First-principles data

We ran r²SCAN molecular dynamics on the recoil ejection of OH from the surface of amorphous SiO2 with 1.4 free OH per nm² (kick along the outward normal to the group OH as a whole, which has 1 O-Si bond to the surface and whose O lies 0.11 Å below the highest atom, 1.45 nm² cell at 0 K, one trajectory after a recoil of 8.042 eV) (remark: a learned potential made the glass) and found that its max. OH restoring force is 4.13 eV/Å, its outward z-displacement of OH at the point of maximum force is 0.89 Å, its OH exit angle relative to the normal as it clears the surface is 61 degrees, its surface-parallel component of the OH translational energy at escape is 0.61 eV, its internal kinetic energy of OH at the moment of escape is 0.01 eV and its kinetic energy of the substrate when the OH group clears the surface is 0.52 eV.